Simulation summary

Compound  Symmetry  Case  Functional  Density of electronic states g(E) within roughly 0.4 eV on either side of the Fermi level [states/eV per atom]
GaSc3O  No. 194  Al_Ga center, 1 out of 6  OFR2  0.794